Compound & Symmetry & System & Method & Remark & Result \\
\hline
the gas-phase dissociative ionization e⁻ + ZnH(OMe) → Zn(OMe)⁺ + H + 2 e⁻ & - & - & CCSD(T)//ωB97X-D3(BJ) & not checked against measurements & 0 K thermochemical threshold energy 11.80 eV \\
amorphous InGaZnO4 & - & O atom (bonded to 3 Ga; 2.99 Å from the defect) at an O vacancy holding one H (charge -1; as H on metal; the missing O was bonded to 2 In, 1 Ga and 1 Zn; nearest metals In at 1.6 Å, In at 2.0 Å, Zn at 2.2 Å, Ga at 3.3 Å and Ga at 3.4 Å) & DFT-r2SCAN & not checked against measurements; a learned potential made the glass; metals trap two of the electrons, and in HSE06 such forms are almost never as stable as charge +1; without the cell's charged background, about 0.2 eV higher per unit of positive charge; with the core hole its sign may differ & initial-state O 1s core-level binding energy shift relative to the O average in the defect-free film 0.25 eV; O 1s binding energy shift in the initial-state approximation, relative to the same atom without the defect 0.20 eV \\
reaction TaCp(CO)4* → TaCp(CO)3* + CO* on Al-terminated Al3Ta(110) precovered with 17.2 Al per nm² & - & 1.86 nm² cell & optB88-vdW//rev-vdW-DF2 & the same calculation in rev-vdW-DF2 missed its lab check on clean surfaces' barriers & reaction barrier measured from the adsorbed reactant 0.73 eV; transition-state energy referenced to the vapour-phase reactant 0.05 eV; E_TS(covered) − E_TS(clean), both relative to the gas phase 0.73 eV \\
4H-silicon carbide & - & (Hᵢ + C_Si) complex, on the hexagonal site of Si, net spin 0 μB at charge +1 and 1 μB at charge 0, in a metastable form at charge +1 & r²SCAN + one-dimensional multiphonon theory with HSE06 coupling & other routes probably dominate; such values missed their lab check badly, and real capture can be far faster & direct multiphonon electron capture cross-section at 300 K, charge state +1 4.7e-20 cm²; direct multiphonon hole capture cross-section at 300 K, charge state 0 6e-19 cm² \\
one adsorbed copper atom on a dimerized Si(100)-(2×1) surface whose dimer atoms each carry a single hydrogen atom & - & - & r²SCAN+rVV10 & - & nearest-neighbour distance to H at the saddle point for the most facile hop 1.83 angstrom; adatom z coordinate at the saddle point of the easiest hop, with the clean surface's topmost atom at z = 0 -0.63 angstrom; Bader charge in the transition state (TS) of the easiest hop 0.01 e; magnitude of the adatom's Hirshfeld magnetic moment (spin only) at the easiest hop's transition state 0.44 μ_B \\
reaction cyclo[C(CCH)CCHCHCH]* → cyclo[C(C)CCHCHCH]* + CH* on Ni/Si-terminated NiSi(111) & - & - & harmonic transition-state theory on optB88-vdW//rev-vdW-DF2 & the same calculation in rev-vdW-DF2 missed its lab check on barriers; the surface itself rearranges; a much lower path may exist & log10 k_b (s⁻¹ per site, unit coverages) at 300 °C 0.1 \\
aqueous acid–base equilibrium [SnF(OH)₃(H₂O)₂] ⇌ H⁺ + [SnF(OH)₄(H₂O)]⁻ & - & - & DLPNO-CCSD(T)/CBS//B3LYP-D4 plus ωB97M-V/SMD solvation with no outer waters and a literature proton hydration energy & the same calculation in ωB97M-V/SMD missed its lab check; the method's mean absolute error on like measurements is 4.4 log units & negative base-10 logarithm of the acid dissociation constant at 25 °C 5.3 \\
the gas-phase ion-pair formation e⁻ + SiMe3(SMe) → SiMe2(SMe)⁺ + CH3⁻ + e⁻ & - & - & B2GP-PLYP-D3(BJ)//ωB97X-D3(BJ) & not checked against measurements & 0 K thermochemical threshold energy 9.80 eV \\
Al(C₂H₅)F* on Al/Rh-terminated RhAl(110) & - & - & RPBE//rev-vdW-DF2 & the same calculation in rev-vdW-DF2 missed its lab check & formation energy relative to Al(s), CH₄(g), HF(g) and H₂(g) -0.88 eV \\
Si₀.₇₅Ge₀.₂₅(001)-(2×1) at the Si in-plane lattice parameter (ε = −1.0%), otherwise clean & - & reaction H* + H* → H2(g) (recombinative desorption) at the two atoms of one dimer (Ge-H and Ge-H), 2.36 nm² cell & r²SCAN+rVV10 & one random arrangement of the alloy; other bonds change too; the surface rearranged as it relaxed & zero-point correction to the activation barrier -0.11 eV; ZPE(separated products) − ZPE(initial state) -0.14 eV \\
S adsorbed on Al/Ni-terminated NiAl(110) & - & 1.4 S atoms/nm², most stable site & r²SCAN+rVV10 on rescaled rev-vdW-DF2 geometries & the same calculation in rev-vdW-DF2 missed its lab check on pure metals & E_ads(S) vs. H₂S(g) − H₂(g) (exothermic if < 0) -1.77 eV \\
Zr–N hydrolysis step in wet etching of surface-oxidized zirconium nitride by aqueous acid (H₃O⁺ on the Zr(OH)₃-NH₂ cluster) & - & 3 further explicit waters, etchant at 1 mol/L, hydrolysis & ωB97M-V/SMD//B3LYP-D4 & this method missed its lab check; the change with temperature is unreliable; the metal has fewer neighbors than in many solids, so may react far more easily than its film; the metal may hold too few waters; ωB97M-V's barriers on metals are below measured ones & activation free energy at 80 °C (largest rise from the reactants or any earlier minimum) 54.9 kJ mol⁻¹; log10(k_Eyring/s⁻¹) per bond at 80 °C with 1 mol/L etchant 4.8; activation free energy at 160 °C (largest rise from the reactants or any earlier minimum) 55.7 kJ mol⁻¹; log10(k_Eyring/s⁻¹) per bond at 160 °C with 1 mol/L etchant 6.2 \\
Al substituting for Sc at the asymmetric 35.4° grain boundary (1 -4 1)/(-11 -4 5) (Σ27) in L12 Al3Sc & - & lowest arrangement found, 3.76 antisite atoms per nm² & LAK + Landauer transport & the same calculation in r2SCAN missed its lab check on pure metals' clean boundaries; includes any change in the boundary's own structure & additional specific resistance due to the solute -0.023 fΩ m² \\
wurtzite CoO(0001) with 5.7 bridging OH per nm² (a model of cobalt's native oxide) & - & HfCl4 adsorbed on a full inhibitor layer of acetylacetone (enol) (bound by Hacac + OH* → C5H7O2* + H2O; 2.8 per nm²), 1.40 nm² cell & optB88-vdW//r²SCAN+rVV10 & not checked against measurements; includes a rearrangement of the surface; this method nearly closes the oxide's gap & molecular adsorption energy (negative if bound) -2.16 eV \\
hydrogen interstitial (H_i) in amorphous Ga-Zn oxide with Ga:Zn = 2:1 & - & 168-atom sample no. 2, Fermi level at the conduction band minimum, against ½H2 & DD-PBE0 & a learned potential made the glass; not checked against measurements & formation energy at the most stable site in charge state +1 0.03 eV; minimum E_form over sites (q = -1, non-hydride structures omitted at q = -1) -0.31 eV \\
interstitial O₂ in amorphous InGaZnO_x (In:Ga:Zn = 2:3:1) & - & mean over sites beside voids, Fermi level at the conduction band minimum, against O2 gas & HSE06 (relaxed in HSE06) & a learned potential made the glass; not checked against measurements, and a related check on crystals missed; without dispersion & formation energy at charge 0 1.03 eV; formation energy at charge -1 0.41 eV; formation energy at charge -2 -0.34 eV \\
substitutional W on the Ru site in amorphous Ru₈₀P₂₀ & - & mean over sites & RPBE on r²SCAN geometries & not checked against measurements; a learned potential made the glass; sites were chosen for an easy hop of the host's atom & E_bind to an adjacent Ru vacancy (> 0 for attraction) 0.03 eV; jump barrier into an adjacent ruthenium vacancy 0.73 eV \\
gas-phase reaction SeH(OMe) → SeH + OMe & - & - & a collision-limit estimate on CCSD(T)//PBE0-D3(BJ) & not checked against measurements & upper limit of log10 k∞ (k∞ in s⁻¹) at 200 °C -6.4; upper limit of log10 k∞ (k∞ in s⁻¹) at 300 °C -2.3; upper limit of log10 k∞ (k∞ in s⁻¹) at 400 °C 0.5 \\
gas-phase dissociative ionization e⁻ + SiH3Ph → SiH2Ph + H⁺ + 2 e⁻ & - & - & CCSD(T)//ωB97X-D3(BJ) & not checked against measurements & 0 K thermochemical threshold energy 17.44 eV \\
gas-phase reaction NH3 + cyclo[OSiH2OSiH2OSiH2OSiH2] → NH2SiH2OSiH2OSiH2OSiH2OH & - & second reactant: a molecular model of a siloxane ring of four Si; surface modeled: silica & CCSD(T)//ωB97X-D3(BJ) & not checked against measurements & activation enthalpy at 298 K relative to the separated reactants on the singlet surface 126.6 kJ mol⁻¹ \\
gas-phase ion-pair formation e⁻ + Ru(EtCp)Me(CO)2 → Ru(EtCp)Me(CO)⁻ + CO⁺ + e⁻ & - & - & ωB97M-V//ωB97X-D3(BJ) & not checked against measurements & 0 K thermochemical threshold energy 14.87 eV \\
TS2 for Si–N cleavage in Si(OH)₃-NHBH₂ (SiBN cluster model) by HF + H₃O⁺ in water & - & 3 further explicit waters, etchant at 1 mol/L, its parts already together, associative path; at this point: 2 H transfers & B3LYP-D4/C-PCM & - & Si–N distance to the leaving group 1.829 angstrom; imaginary frequency magnitude 969 cm⁻¹ \\
Ge (germanium) & Fd-3m & in shear on (001) along [100], other stresses relaxed & DFT-r2SCAN & - & length of the most stretched Ge–Ge bond at 0% shear strain 2.460 angstrom; length of the most stretched Ge–Ge bond at 1.4% shear strain 2.466 angstrom; length of the most stretched Ge–Ge bond at 3.5% shear strain 2.475 angstrom; length of the most stretched Ge–Ge bond at 7% shear strain 2.493 angstrom; length of the most stretched Ge–Ge bond at 10.5% shear strain 2.512 angstrom; length of the most stretched Ge–Ge bond at 14% shear strain 2.528 angstrom \\
HfZrO₄ (HZO) & Pc & point defect Cu_Hf, net spin 3 μB at charge +2 and 4 μB at charge +1, in a metastable form at charge +2 & DFT-r2SCAN & the same atoms are lower as another defect; may be a broken-symmetry spin state; one charge is never the lowest (negative U); the spin is unsure; one charge would lose its carrier to a band; such energies were too low in their lab check & vertical emission energy for radiative electron capture at charge state +2 4.16 eV \\